compound & space group & case & functional & result \\
\hline
LaAlZrO$_{5}$ & C2, monoclinic & - & r2SCAN & ρ$_{calc}$ 6.12 g/cc; decomposition energy (negative if stable) 76 meV atom⁻¹; energy of cohesion 7.02 eV atom⁻¹ \\
Y2NiSiO6 & C2/m & - & r²SCAN+U & ρ$_{calc}$ 5.80 g/cc; decomposition energy (negative if stable) 112 meV atom⁻¹ \\
Ca3Ti3Cu4 & P4/mmm & - & r2SCAN & enthalpy of formation 0.05 eV atom⁻¹ \\
AuIn$_{2}$Sn & P-3m1, trigonal & - & PBEsol & computed energy band gap 0.00 eV \\
Ta$_{3}$W$_{4}$ & C2/m, monoclinic & no spin & r2SCAN & enthalpy of formation -0.08 eV atom⁻¹ \\
MgNi2Fe2Sn2Se7 & Immm & - & r²SCAN+rVV10 & largest site-resolved magnetic moment 3.19 μB; saturation magnetization 0.05 T; magnitude of the spin polarisation of the Fermi-level density of states 61 %; FM stabilisation energy against the most favourable competing order -220 meV per magnetic atom \\
Cu$_{2}$VO$_{5}$ & Pnnm, orthorhombic & - & HSE06 & computed minimum direct energy gap 2.00 eV; ρ$_{calc}$ 4.00 g/cc; decomposition energy (negative if stable) 123 meV atom⁻¹ \\
U$_{3}$N$_{5}$ & C2/c, monoclinic & - & r2SCAN & largest site-resolved magnetic moment 0.93 μB; saturation magnetization 0.31 T; magnitude of the spin polarisation of the Fermi-level density of states 100 %; FM stabilisation energy against the most favourable competing order 9 meV per magnetic atom \\